rhombohedral Y2RhZn16 (R3m, no. 160) / r2SCAN / interband ε2 at 3 eV: 15 / interband ε2 at 5 eV: 7.7
triclinic Pd2CuAg3 (P-1, no. 2) / r2SCAN / ΔEf: -0.04 eV/atom
monoclinic K3Tl3OsO8 (C2/m, no. 12) / r2SCAN / net spin moment: 0.00 μ_B/atom
tetragonal TiNb2B2 (P4/mbm, no. 127) / r2SCAN / calculated band gap: 0.00 eV
monoclinic BiIn2GaS6 (P2_1/m, no. 11) / r2SCAN+rVV10 / per-atom electron population of the occupied Ga(4s) states: 1.0 / centroid of the occupied Ga 4s PDOS (E_VBM = 0): -7.08 eV / per-atom electron population of the occupied Ga(4p) states: 1.6 / per-atom electron population of the occupied S(3p) states: 4.6 / centroid of the occupied S 3p PDOS (E_VBM = 0): -2.07 eV
monoclinic Li2PbSiSeS3 (Cm, no. 8) / r2SCAN / per-atom electron population of the occupied Pb(6s) states: 1.9 / centroid of the occupied Pb 6s PDOS (E_VBM = 0): -7.09 eV / per-atom electron population of the occupied Pb(6p) states: 1.4 / per-atom electron population of the occupied Si(3p) states: 2.2 / per-atom electron population of the occupied Se(4p) states: 4.8 / centroid of the occupied Se 4p PDOS (E_VBM = 0): -1.80 eV
Ti4In5Al2 (P2/m) / r2SCAN / atomic volume: 19.1 Å3/atom
monoclinic Ba2(CN2)Br2 (C2/m, no. 12) / r2SCAN+SOC / magnitude of the valence-band spin splitting: 0.00 meV / linear-in-k valence-band spin-splitting parameter: 0.00 eV Å / conduction band spin-splitting energy: 0.00 meV / CB spin-splitting coefficient α: 0.00 eV Å
monoclinic TlMgMnCl5 (C2/c, no. 15) / r2SCAN+U+rVV10 / energy above the convex hull: 62 meV per atom / mass per unit volume: 3.66 g/cm³ / DFT+SOC formation energy: -1.648 eV/atom
K3CeY2Se6 (C2/m) / r2SCAN+rVV10 shifted to the HSE06 gap / long-wavelength refractive index: 2.07 / optical dielectric constant: 4.28 / index of refraction at 589 nm: 2.13 / long-wavelength birefringence: 0.092 / birefringence at 589 nm: 0.107 / Abbe number Vd: 24
K2CaCdSb2 (P-4m2) / r2SCAN+rVV10 shifted to the HSE06 gap / long-wavelength refractive index: 2.81 / optical dielectric constant: 7.87 / index of refraction at 589 nm: 3.50 / long-wavelength birefringence: 0.080 / birefringence at 589 nm: 0.163 / absorption threshold for vertical transitions at α = 1 μm⁻¹: 1.44 eV
Al(SH)S (Cmc21) / r2SCAN+rVV10 / in-plane conduction-band effective mass: 0.32 m0 / DOS effective mass md* of the conduction band: 0.51 m0 / effective density of states in the conduction band at 300 K: 9.2e+18 cm^-3 / energy separation between the two lowest conduction bands: 1.56 eV / mh*: 0.58 m0 / mh* (∥ layers): 0.39 m0
trigonal KMgNiAtO6 (P312, no. 149) / r2SCAN+U / ΔEf: -1.32 eV/atom
tetragonal Sc5Ga2Al (I4/mcm, no. 140) / r2SCAN / electric field gradient (EFG) Vzz at gallium nuclei: 3.97 ×10²¹ V/m² / asymmetry parameter η of the Ga EFG tensor: 0.78 / absolute value of eQV_zz/h at the gallium nucleus: 16.4 MHz / highest-frequency Ga NQR line: 9.01 MHz / electric field gradient (EFG) Vzz at aluminum nuclei: 0.51 ×10²¹ V/m² / asymmetry parameter η of the Al EFG tensor: 0.00
orthorhombic Ba2NiPdIn4 (Amm2, no. 38) / r2SCAN / elastic stiffness constant C11: 85.4 GPa / elastic stiffness constant C12: 44.5 GPa / elastic stiffness constant C13: 28.2 GPa / elastic stiffness constant C22: 89.5 GPa / elastic stiffness constant C23: 35.2 GPa / elastic stiffness constant C33: 48.9 GPa
Mg8Au6Al (R-3) / r2SCAN / bare intraband plasma frequency ħω_p: 4.84 eV / smallest principal Drude plasma energy ħω_p: 4.14 eV / lowest-energy plasmon: 8.82 eV / localized surface plasmon resonance quality factor −ε1/ε2 at 633 nm: 0.32 / total solar absorptance of an opaque surface: 33 % / visible transmittance T_vis at a film thickness of 10 nm: 22 %